Simulation summary

Calculations on Ru thermal ALD process RuCp2/H<sub>2</sub>O on Ru(10-11) (doses: 10 Pa for 2 s then 100 Pa for 10 s, with 5 s purges) with a mean-field microkinetic model on RPBE//rev-vdW-DF2 (worse than guessing on published processes) (remark: this model missed its lab check; the model has no sink for the precursor's carbon, so any that stays limits growth; no growth of Ru; that may be false, as this functional puts deposition too far uphill) yield a net Ru GPC at 100 °C of 0.00 atoms/nm², a net Ru GPC at 200 °C of 0.00 atoms/nm², a net Ru GPC at 300 °C of 0.00 atoms/nm² and a net Ru GPC at 400 °C of 0.00 atoms/nm².
Calculations on a zero-bias MIM junction of FE ZrO<sub>2</sub>(111) (Pca2_1) with Co(0001) on both sides (6 cation planes thick, hcp Co strained to fit the film, abrupt single-domain model, polarization counted from cubic fluorite) with LDA on r²SCAN+rVV10 geometries (remark: the same calculation in HSE06 missed its lab check; an electrode reconstructed) yield a Φ<sub>n</sub> (P pointing away from the interface) of 1.19 eV, an n-type Schottky barrier with polarisation pointing towards the interface of 1.20 eV, a depth of the valence-band maximum below the electrode Fermi level (P away from the interface) of 2.58 eV and a hole Schottky barrier height with polarization pointing toward the interface of 2.56 eV.
Calculations on V substituting for Si at the Si core of a 30° Shockley partial in cubic C1 Si1 (F-43m, #216) (Burgers vector 1/6⟨112⟩, line along ⟨110⟩, glide plane (111), core structure: glide set, with its core atoms paired along the line, one defect per 12.3 Å of line) with HSE06 on r²SCAN geometries (remark: not checked against measurements) yield a stable q (core site, E<sub>F</sub> − E<sub>V</sub> = E<sub>g</sub>/2) of 0.00 e, a thermodynamically stable defect charge state in bulk, midgap Fermi level of 1 e, a +1/0 charge-state transition energy at the dislocation core, referenced to the bulk valence band edge of 0.90 eV, a 0/-1 charge-state transition energy at the dislocation core, referenced to the bulk valence band edge of 1.95 eV, a charge transition level ε(+1/0) in the bulk, relative to the VBM of 1.16 eV and a charge transition level ε(0/-1) in the bulk, relative to the VBM of 2.08 eV.
With HSE06 ΔSCF on r²SCAN geometries, we obtain for a pair made of a substitutional indium impurity and a substitutional phosphorus impurity in diamond-cubic Ge (at the measured lattice, charge 0, atom: In with 1 P at 2.56 Å and 3 Ge at 2.56 Å, part of the defect) (remark: such values missed their lab check, which had only other elements; one k-point can split like atoms by about 0.3 eV) an In 3d binding energy minus that of indium substituting for germanium in charge state -1 of 0.54 eV.
Calculations on a Zn atom (bonded to 4 O; 2.99 Å from the defect) at an O vacancy (charge +2; the missing O was bonded to 2 Ga and 1 Zn; nearest metals Zn at 1.8 Å, Ga at 2.1 Å, Ga at 2.6 Å, Zn at 3.0 Å and Ga at 3.3 Å) in amorphous gallium zinc oxide with an atomic Ga:Zn ratio of 2:1 with r²SCAN (remark: not checked against measurements; a learned potential made the glass; without the cell's charged background, about 0.2 eV higher per unit of positive charge; with the core hole its sign may differ) yield an initial-state Zn 1s core-level binding energy shift relative to the Zn average in the defect-free film of 0.31 eV and a change in the atom's initial-state Zn 1s binding energy on introducing the defect of 0.23 eV.
Calculations on S on O's site next to Zr on Si's site in alpha-quartz SiO2 (P3221) (net spin 1 μB at charge +3 and 0 μB at charge +2, in a metastable form at charge +3) with HISS (remark: it has rearranged away from the named sites; an unsure charge correction; such values missed their lab check) yield a vertical photoluminescence energy for electron capture at charge +3 of 7.04 eV and an E<sub>abs</sub> for hole photoemission to the valence band from q = +3 (vertical) of 1.94 eV.
With r²SCAN, we obtain for interstitial Cu at the Σ7 (21-30) twin boundary in WC-type TaN (most stable site, one solute atom per 0.90 nm²) a distance from the Cu solute to the nearest N atom of 1.93 Å, a distance from the Cu solute to the nearest Ta atom of 2.41 Å, a Bader charge of solute Cu of -0.49 e and a Voronoi volume V<sub>V</sub> of solute Cu of 12.3 Å³.
Calculations on an O atom (bonded to 3 In and 1 Zn; 3.78 Å from the defect) at interstitial H (charge -1; as H on metal; nearest metals Zn at 1.6 Å, Zn at 1.7 Å, Zn at 2.7 Å, In at 2.9 Å and Zn at 3.2 Å) in amorphous indium zinc oxide with an atomic In:Zn ratio of 1:3 with r²SCAN (remark: such values missed their lab check; a learned potential made the glass; usually not the lowest form at this charge; includes a lasting rearrangement of the glass) yield a ¹⁷O quadrupole coupling constant (C_Q) of 2.23 MHz and an electric field gradient asymmetry parameter of 0.78.
With HSE06-D3(BJ) on r²SCAN+rVV10 geometries, we obtain for a bilayer of ZrSSe (S-Zr-Se from the bottom) midway between AbC AbC and AbC BcA stacking (sites lettered from the bottom, anions in capitals) (remark: not checked against measurements) a dipole potential step (upper vacuum relative to lower vacuum) of -121.8 mV.
With PBEsol + spin-orbit coupling + Landauer transport, we obtain for Ru solute at the fcc Ir Σ3 (111)[1-10] STGB (coherent twin) (substituting for Ir, 1.3 solute atoms per nm²) (remark: the same calculation in r2SCAN missed its lab check on pure metals' clean boundaries; the solute hardly binds there; the solute's site lies off the boundary plane; may not be converged) a solute-induced increase in specific grain boundary resistance of 0.006 fΩ m², an area-specific resistance of 0.143 fΩ m², a mean reflection coefficient for electrons of 20.6 % and a Landauer conductance per unit cross-sectional area of 1.439 ×10¹⁵ S/m².
Calculations on a surface Hf atom (bonded to 4 O and 2 F, and to O of the adsorbate; 1.0 Å below the adsorbate-free surface's top heavy atom) beside intact adsorbed H2O on HfO<sub>2</sub>(001) (monoclinic, fluorinated, bridging F: 7.6 nm⁻²) (coverage 0.95 per nm²) with r²SCAN ΔSCF on r²SCAN+rVV10 geometries (remark: its lab check passed, but had no case like this; one of several forms of this termination; the surface is metastable, as it has a lower form; less sure for a transition metal in a compound) yield a Hf 4f7/2 CLS relative to the substrate component of 0.20 eV, an initial-state term of ΔE<sub>B</sub>(Hf 4f7/2) relative to the substrate line of -0.16 eV and a core-hole screening contribution to the Hf 4f7/2 BE shift relative to the substrate signal of 0.36 eV.
Calculations on interstitial nitrogen (N<sub>i</sub>) diffusion in trigonal C1 Ta2 (P-3m1, #164) (at the highest saddle for diffusion in three dimensions, N next to 6 Ta, host C displaced off the lattice sites) with r²SCAN yield a N LVM energy (lowest of 3 modes, fixed host) of 60 meV, an intermediate ħω of the three localized N modes in a rigid host lattice of 64 meV and an energy of the highest of the three local vibrational modes of N in a frozen host lattice of 75 meV.
With rev-vdW-DF2, we obtain for the reaction SiI2OCH(CH3)2* → SiIOCH(CH3)2* + I* on Si/Ti-terminated Ti5Si3(0001) (remark: not checked against measurements; the program warned about an electronic state) a ΔE<sub>rxn</sub> (species adsorbed separately) of -1.39 eV.
Calculations on a pair made of a sulfur-for-oxygen substitution and a zinc-for-gallium substitution in beta-Ga<sub>2</sub>O<sub>3</sub> (charge 0, spin 1/2, on the Ga site with 4 O at a mean 1.84 Å and the O site with 3 Ga at a mean 1.91 Å, about Cs symmetry, nucleus: O with 4 Ga at 1.88 to 2.10 Å, 2.96 Å from the atom with the most spin, mean of 2 alike) with r²SCAN on HSE06 geometries (remark: this charge is never the stable one; in a test radical the isotropic part was over 25% off the all-electron value) yield an a<sub>iso</sub>(¹⁷O) of -4.79 MHz and an anisotropic ¹⁷O hyperfine coupling constant b (A∥ = a + 2b) of -4.07 MHz.
Calculations on the aqueous cleavage of the Si-N bond of Si(NH2)2(OH)-NHSiH3 (a cluster model of silicon nitride) by HF (6 further explicit waters, etchant at 1 mol/L, associative path) with r²SCAN-D4/SMD//B3LYP-D4 (remark: this method missed its lab check) yield a relative Gibbs energy of intermediate 3 (adduct, 25 °C, separated reactants = 0) of -56.9 kJ/mol, a Gibbs energy of the Si–F bond-forming transition state TS4 referenced to infinitely separated reactants at 25 °C of -18.6 kJ/mol, a ΔG(INT4) vs. separated reactants (adduct, 25 °C) of -64.7 kJ/mol, a Gibbs free energy of TS5 (H transfer) relative to the separated reactants at 25 °C of -43.0 kJ/mol, a relative Gibbs energy of intermediate 5 (adduct, 25 °C, separated reactants = 0) of -42.7 kJ/mol and a Gibbs free energy of intermediate 6 (adduct) relative to the separated reactants at 25 °C of -41.1 kJ/mol.
With r²SCAN, we obtain for Be/Ge co-doped zinc-blende GaN (25% Be and 25% Ge, as fractions of cation sites) (stress-free, one quasi-random Ga24Be12Ge12N48 cell) (remark: not checked against measurements) a lattice parameter a of 4.359 Å.
With PBEsol, we obtain for stepped Mo(110) with a single Mo adatom and a close-packed step having Co at every second edge position (remark: the same calculation in r2SCAN+rVV10 missed its lab check on barriers; the added element's arrangement is assumed) a descent saddle-point energy for the hop mechanism, relative to the upper-edge adsorption site of 0.745 eV and a ΔE<sub>ES</sub> for the hopping mechanism, E<sub>TS</sub>(descent) − E<sub>TS</sub>(terrace) of 0.450 eV.
With HSE06 on r²SCAN geometries, we obtain for an O atom (bonded to 1 In and 3 Ga; to 1 In and 2 Ga without the defect; 2.67 Å from the defect) at an O vacancy with one H 6.0 Å away (charge -1; as H on metal; the missing O was bonded to 1 In and 2 Ga; the metals nearest to the vacant site are In at 2.0 Å, Zn at 2.3 Å, Ga at 2.5 Å, Ga at 3.0 Å and In at 3.1 Å) in amorphous In-Ga-Zn-O (In:Ga:Zn = 2:3:1) (remark: such values missed their lab check; a learned potential made the glass; it may ionize in a larger cell; metals trap two of the electrons, and in HSE06 such forms are almost never as stable as charge +1) a ¹⁷O quadrupole coupling constant (C_Q) of -2.46 MHz.
Calculations on the aqueous cleavage of the Zr-N bond of Zr(OH)3-NHZr(OH)3 (a cluster model of the oxidised surface of a nitride of Zr) by H2O2 (keeping its O-O bond) (3 further explicit waters, etchant at 1 mol/L, a path on which the metal first binds the new group) with ωB97M-V/SMD//B3LYP-D4 (remark: this method missed its lab check; the metal has fewer neighbors than in many solids, so may react far more easily than its film; the metal may hold too few waters; ωB97M-V's barriers on metals are below measured ones; forms with a further bridge, which can be much lower, were left out) yield a log10 of the Eyring rate constant per bond (s⁻¹) at 25 °C and 1 M etchant of 2.5.
With rev-vdW-DF2//r²SCAN+rVV10, we obtain for the reaction O-InEt2* + H2O → O-InEt(OH)* + C2H6 (co-reactant's ligand exchange; following O-H* + InEt3 → O-InEt2* + C2H6; the grafted In is bonded to one O and one OH of the surface) on wurtzite ZnO(0001) with a bridging hydroxyl coverage of 5.6 OH/nm² (1.08 nm² cell) (remark: r2SCAN+rVV10 missed its lab check on barriers; a higher saddle may lie on the way; the barrier may be largely the molecule's release from another site; the polar slab has an unscreened field; the saddle covers only a later part of the step) an activation energy from the adsorbed state of 1.49 eV and a transition-state energy relative to the separated reactants of 0.18 eV.
With PBEsol ΔSCF on r²SCAN+rVV10 geometries, we obtain for a surface In atom (bonded to 3 P, and to N of the adsorbate; 2.4 Å below the adsorbate-free surface's top heavy atom) beside reacted NF3 (split into N (on In and P), 2 × F (on P) and F (on In)) on clean InP(110) (coverage 0.68 per nm²) (remark: its lab check passed, but had no case like this; its calibration, in a metal, may not carry over; other products may be lower) an In 3d5/2 binding energy (referenced to the vacuum level of the adsorbate-free surface, calibrated to one measured line) of 449.31 eV.
Calculations on P replacing Si at the CoSi<sub>2</sub>(111)/w-AlN(000-1) coincidence interface (Si-terminated CoSi<sub>2</sub>, N-terminated AlN) (one solute atom per 1.10 nm², matched at 9:13 surface cells, rotated by 13.9°, AlN strained by 0.7% and 0.7%) with r²SCAN (remark: not checked against measurements; an idealized interface, with no sites tried inside the AlN) yield a segregation energy at the most stable site, relative to a substitutional site in bulk CoSi<sub>2</sub> (negative = favorable segregation) of -0.18 eV.
Calculations on an ordered monolayer of the sulfonic acid C4H10O3S (R-SO3H → RSO3* + H*, R = butyl, H* on a surface anion) on clean RuO<sub>2</sub>(110) surface (2.55 molecules per nm², 1 per cell) with rev-vdW-DF2 (remark: this kind of calculation missed its lab check; r2SCAN+rVV10's magnetism here may be an artefact; such changes were mostly too negative; without spin, though the layer may be magnetic) yield a work function shift relative to the uncoated surface of -0.28 eV.
Calculations on a lead-for-aluminum substitution in luzonite Ga<sub>0.75</sub>Al<sub>0.25</sub>As (P-43m, #215) (an ordered alloy, with the pure elements as reservoirs) with HSE06 (remark: not checked against measurements) yield a defect formation energy with E<sub>F</sub> halfway between the VBM and CBM of 2.09 eV, a defect charge state q (E<sub>F</sub> at midgap) of 1 e, a formation energy at the VBM for charge state +1 of 1.25 eV and a formation energy at the VBM for charge state 0 of 2.71 eV.